Crystal	Space group	Case	Theory	Remark	Result
LiZrCoGe	F-43m	neutral V_Co center, 32-atom cell	r2SCAN	-	calculated maximum gap around the Fermi energy 0.705 eV; calculated E_LUMO − E_HOMO 0.000 eV
P4N6O	Pnnm	(010) slab, 10.3 Å film	r²SCAN+D3(BJ)-ATM	-	surface energy σ 1.3 J/m2
Ba3RuN3	P63/m	-	HISS	-	calculated band gap Eg 0.0 eV
ScTe4	P4/mcc	-	HSE06	-	calculated band gap Eg 0.0 eV
Nb4Se3S3	Pm	-	PBEsol	-	average volume per atom 18 Å3/atom
BeHgS2	Pna21	-	MACE-MPA-0 (machine-learned potential)	-	average volume per atom 20 Å3/atom
ordered Hf3In0.5Al0.5	P4/mmm	neutral V_Hf center (next to 8 Hf and 4 In), 32-atom cell, from the pure elements	HSE06	doubtful: it includes the strain energy of another functional's geometry	defect formation energy 2.1 eV
TaPd	P4/mmm	(110) slab, 5.9 Å film	HSE06	-	calculated band gap Eg 0.0 eV
Hf8CN4	R-3m	O_N center (site 2 of 2), 1 in 8	HSE06	-	density of states within about 0.4 eV of the Fermi energy 0.356 states/eV per atom
ScAl2GaO6	R3	Sn_Al center (site 2 of 2), 1 in 8	r2SCAN	-	energy of substitution 6.4 eV
MoCo5	P-62m	Ir_Co center (next to 9 Co and 3 Mo), 1 in 30	r2SCAN	doubtful: two programs disagree under PBEsol	total spin magnetic moment of the cell 39.56 μB
LaPdAg2In4	R-3m	-	HSE06	-	density of states within about 0.2 eV of the Fermi energy 0.361 states/eV per atom